Simulation summary

ordered In₀.₇₅Al₀.₂₅As₀.₂₅P₀.₅Sb₀.₂₅ (Ima2, #46)
functional: HSE
remark: doubtful: it includes the strain energy of another functional's geometry
energy of mixing from In3AlP3Sb and In3AlAs3Sb in the Amm2 structure: 2.053 meV/atom